Calculated properties

With ωB97M-V//r2SCAN+rVV10 with a CCSD(T) cluster correction, we obtain for the etch step (*O)3Si(OH) + HF(g) → (*O)3SiF + H2O(g) (HF replacing OH) on amorphous SiO2 with 4.1 OH per nm² (at a site where one Si atom starts bonded to O at 1.60, O at 1.63, O at 1.64, O at 1.64 Å, 1.45 nm² cell) (remark: r2SCAN+rVV10 missed its lab check on barriers; one patch of a glass that a learned potential made; one site of one small amorphous model; the surface is metastable, as it has a lower form) an activation barrier (from the adsorbed state) of 1.39 eV, a transition-state energy (relative to the separated reactants) of 0.92 eV and a reverse barrier (from the adsorbed products) of 1.45 eV. Calculations on W_C in C (space group #227) (charge-neutral, N↑ − N↓ = 2) with HSE06 (partly with r2SCAN force constants) + T-matrix and Boltzmann transport (remark: the same calculation in r2SCAN missed its lab check; leaves out scattering by the defect's spin or reorientation; from a small supercell, whose images affect the defect strongly) yield a lattice thermal conductivity at 300 K (1e17 defects/cm³) of 2590 W/(m K), a lattice thermal conductivity at 300 K (1e18 defects/cm³) of 2380 W/(m K), a lattice thermal conductivity at 300 K (1e19 defects/cm³) of 1510 W/(m K) and a lattice thermal conductivity at 300 K (1e20 defects/cm³) of 431 W/(m K). Calculations on S_i in NiSi (space group #62) with PBEsol + defect scattering theory (remark: not checked against measurements; a host atom left its site as it relaxed) yield a residual resistivity in the dilute limit (averaged over directions) of 35.6 μΩ cm per at.%. Calculations on solid Mo(C5H8N2)2(C5H7N2)2(NtBu)2 (C5H8N2 has SMILES Cc1cc(C)[nH]n1, C5H7N2 has SMILES Cc1cc(C)[n-]n1) (molecular crystal, space group Pc, 2 formula units per primitive cell) with PBE0-D4//rev-vdW-DF2 (remark: the same calculation in rev-vdW-DF2 missed its lab check on differences between like compounds) yield a static sublimation energy (no vibrations) of 145.1 kJ/mol, a sublimation enthalpy at 298 K (estimated as the static energy minus 2RT) of 140.1 kJ/mol and a D4 dispersion part of the static sublimation energy of 172.8 kJ/mol. Calculations on aqueous-phase scission of the germanium–tin bond in GeH2(OH)-SnH3 (a molecular model for GeSn) by HF (extra explicit waters: 3, etchant: 1 M, mechanism: associative) with ωB97M-V/SMD//B3LYP-D4 (remark: this method missed its lab check) yield a Gibbs energy of the product complex relative to the separated reactants (25 °C) of 10.7 kJ/mol. With ωB97M-V//r2SCAN+rVV10, we obtain for the reaction Al(hfac)* + 2 F* → Al vacancy + AlF2(hfac)(g) at a top Al atom (originally bonded to 4 F and 2 O) on amorphous AlOF (1.39 nm² cell of a rebuilt version of the surface) (remark: not checked against measurements; a state may be metastable; one site of one small amorphous model) a desorption energy of the etch product of 4.89 eV. With GGA-PBEsol, we obtain for a free-standing [110] NW (diameter 0.85 nm) of CoAl (space group #221) (wire stoichiometry Al10Co10, 20 atoms in the 1D unit cell, temperature 300 K, axial current flow) (remark: not checked against measurements) a ballistic conductance of 4.72 G₀, a ballistic conductance per cross-sectional area of 0.649 ×10¹⁵ S/m², a ratio to the bulk's ballistic conductance per area of 1.49, a ratio to the bulk's conductivity (at the same constant relaxation time) of 0.586 and a share of the ballistic conductance in the majority spin channel of 62 %. With ωB97M-V/SMD//B3LYP-D4, we obtain for the aqueous cleavage of the Hf-O bond of Hf(OH)3-OTi(OH)3 (a cluster model of doped or mixed HfO2) by HF2⁻ (3 additional explicit water molecules, 1 M etchant, alternative to the lowest pathway found, incoming group binds to the metal first) (remark: this method missed its lab check; the vibrations don't confirm a saddle; the metal has fewer neighbors than in many solids, so may react far more easily than its film; the metal may hold too few waters; ωB97M-V's barriers on metals are below measured ones; forms with a further bridge, which can be much lower, were left out) a Gibbs energy barrier at 25 °C (largest rise from the reactants or any minimum reached first) of 80.3 kJ/mol. Calculations on wurtzite-type AlN with gadolinium substituted on 8.33% of the cation sites ((0001) film, -3% biaxial strain, one Al44Gd4N48 SQS) with r2SCAN+rVV10 (remark: this method missed its lab check) yield an optical permittivity perpendicular to c of 4.49 and an optical permittivity along c of 4.71. Calculations on Sb_Ga in 3C-GaP with DD-RSH-CAM yield a zero phonon line (electron capture at charge +2) of 1.20 eV, a relaxation energy (electron capture at charge +2) of 0.33 eV, a mean phonon energy (electron capture at charge +2) of 37 meV, a lower bound on the Huang Rhys factor (electron capture at charge +2) of 8.9, a classical barrier to nonradiative capture (electron capture at charge +2) of 0.58 eV and an emission peak if radiative (electron capture at charge +2) of 0.87 eV. Calculations on the product complex of the gas-phase silylation MoO2(acac)2 + SiH4 → MoO2(SiH3)(acac) + Hacac (singlet; Hacac: acetylacetone (enol), acac: acetylacetonate) with ωB97X-D3(BJ) yield a Mo-O distance (bond that the reaction breaks) of 2.43 Å, a Mo-O Mayer bond order (bond that the reaction breaks) of 0.16, a H-Si distance (bond that the reaction breaks) of 3.47 Å, a H-Si Mayer bond order (bond that the reaction breaks) of 0.00, a Mo-Si distance (bond that the reaction forms) of 2.56 Å and a Mo-Si Mayer bond order (bond that the reaction forms) of 0.94. With r2SCAN+rVV10//rev-vdW-DF2, we obtain for H2 adsorbed on Mo/N-terminated β-Mo2N(001) (remark: the same calculation in rev-vdW-DF2 missed its lab check) an adsorption energy (negative if bound) of -0.69 eV. With transition-state theory on rev-vdW-DF2//r2SCAN+rVV10, we obtain for the reaction C4H9S* + H2O → BuSH + OH* at a full inhibitor layer of butanethiol (bound by BuSH + OH* → C4H9S* + H2O; 3.3 per nm²) on amorphous HfO2 surface with an OH density of 6.7 nm⁻² (surface cell area 1.19 nm², p = 10 Pa) (remark: r2SCAN+rVV10 missed its lab check on layers' densities and losses; an upper limit; from a constrained structure, not a true saddle; one patch of a glass that a learned potential made; with estimated vibrations) a Arrhenius activation energy of the reaction from the adsorbed state (250 °C) of 0.85 eV, a log10 of the rate constant of the reaction from the adsorbed state in s⁻¹ (250 °C) of 6.7 and a log10 of the reaction probability per collision (250 °C) of -5.3. With rev-vdW-DF2 on r2SCAN+rVV10 geometries, we obtain for one Au atom on free-standing monolayer 1H-MoS2 with one S vacancy in the top face, under 6% biaxial tensile strain (remark: the same calculation in r2SCAN+rVV10 missed its lab check; the highest hop lies on one face, not in the crossing) an energy relative to the free atom (at the transition state for passing through) of -1.15 eV and an energy relative to an adatom on the pristine sheet (at the transition state for passing through) of -0.23 eV. Calculations on interstitial H in amorphous In-Ga-Zn oxide (In:Ga:Zn = 1:4:1) (174-atom sample no. 1) with HSE06 + transition-state theory with r2SCAN prefactors (remark: a learned potential made the glass; the activation energy is too high, to judge by measurements) yield a log10 of the defect's diffusivity in cm²/s (at 100 °C, Fermi level at the conduction band minimum, with trapping at charge -1) of -17.5, a log10 of the defect's diffusivity in cm²/s (at 200 °C, Fermi level at the conduction band minimum, with trapping at charge -1) of -14.1, a log10 of the defect's diffusivity in cm²/s (at 300 °C, Fermi level at the conduction band minimum, with trapping at charge -1) of -11.9 and a log10 of the defect's diffusivity in cm²/s (at 400 °C, Fermi level at the conduction band minimum, with trapping at charge -1) of -10.5. Calculations on oxygen replacing carbon at the silicon-core 90° Shockley partial basal dislocation in SiC (space group #186) (4H polytype, Burgers vector 1/3⟨1-100⟩, line along ⟨11-20⟩, glide plane (0001), core structure: glide set, with the double-period reconstruction, one defect per 12.3 Å of line) with dielectric-dependent r2SCAN hybrid on r2SCAN geometries (remark: the same calculation in r2SCAN missed its lab check in Si) yield a binding energy to the dislocation (positive if they attract, Fermi level at mid-gap, charge 0 at the core and +2 in the bulk) of 1.04 eV. With LAK on r2SCAN geometries, we obtain for an O atom (bonded to 3 Ga; 3.36 Å from the defect) at interstitial H (charge +1; as a hydroxyl; nearest metals Ga at 2.3 Å, Ga at 2.4 Å, Ga at 2.5 Å, Ga at 2.7 Å and Ga at 3.1 Å) in amorphous Ga2O3 (remark: such values missed their lab check; a learned potential made the glass) a quadrupole coupling C_Q of ¹⁷O of 5.97 MHz. Calculations on H interstitial in amorphous Ga-Zn-O (Ga:Zn = 2:1) (EF = EC, 32 sampled sites capable of trapping electrons) with r²SCAN (remark: a learned potential made the glass) yield a share of sites whose stable charge is +1 of 100 %. With r2SCAN+rVV10, we obtain for a surface Cu atom (bonded to 9 Cu, and to 2 C of the adsorbate; 0.1 Å above the adsorbate-free surface's top heavy atom) beside intact adsorbed hexafluoroacetylacetone (enol) on clean Cu(111) surface (coverage = 1.14/nm2) a shortest bond length Cu-Cu of 2.45 Å, a longest bond length Cu-Cu of 2.76 Å, a shortest bond length Cu-C (to the adsorbate) of 2.20 Å and a longest bond length Cu-C (to the adsorbate) of 2.36 Å. With r2SCAN-D4/SMD//B3LYP-D4, we obtain for the wet-etch step in which aqueous OH⁻ breaks the Ge-Si bond of the SiGe cluster model GeH(GeH3)(SiH3)-SiH3 (with 3 extra water molecules treated explicitly, 1 mol L⁻¹ etchant, direct pathway involving no adduct) (remark: this method missed its lab check) a Gibbs energy of the reactant complex relative to the separated reactants (25 °C) of 31.1 kJ/mol, a Gibbs energy of the intermediate relative to the separated reactants (with the bond broken and a new group on the center, 25 °C) of 117.5 kJ/mol, a Gibbs energy of the second transition state relative to the separated reactants (H transfer, 25 °C) of 114.0 kJ/mol and a Gibbs energy of the product complex relative to the separated reactants (25 °C) of 35.9 kJ/mol. With LDA, we obtain for Mg-substituted polar orthorhombic HfO2 with Mg on 3.12% of cation sites and 1.56% of the O sites vacant to compensate it (stress-free, Hf31MgO63 SQS supercell, one configuration) (remark: not checked against measurements) a mean optical permittivity of 5.08. With HSE, we obtain for an O vacancy with added F near the interface of SiO2 on the polar faces of 4H-SiC (depth 0.9 Å in a-SiO2 from interface 1, on Si-face 4H-SiC (0001)) (remark: one site in one model) a net spin moment (charge state +1) of 0.00 μB, a length of the F atom's shortest bond, to Si (charge state +1) of 1.694 Å and an intrinsic atomic orbital (IAO) charge of the F atom (charge state +1) of -0.45 e. With rev-vdW-DF2//r2SCAN+rVV10, we obtain for the etch step *In + *OH + HF(g) → *In-F + H2O(g) (HF turning OH into H2O, with its F going to In) on amorphous InGaZnO4 surface with an OH density of 6.9 nm⁻² (surface unit cell of 1.16 nm²) (remark: not checked against measurements; one patch of a glass that a learned potential made; the surface is metastable, as it has a lower form) an adsorption energy before reaction (negative if bound) of -0.93 eV, a reaction energy (from the separated reactants to the separated products) of -0.46 eV, a reaction energy (from the separated reactants to the adsorbed products, before desorption) of -1.07 eV and a desorption energy of the gaseous product of 0.61 eV. Calculations on the dissociative attachment of a free electron to SFBr (gas phase, products SBr⁻ and F) with B2GP-PLYP-D3(BJ)//ωB97X-D3(BJ) (remark: not checked against measurements) yield a thermochemical threshold energy at 0 K of 0.88 eV.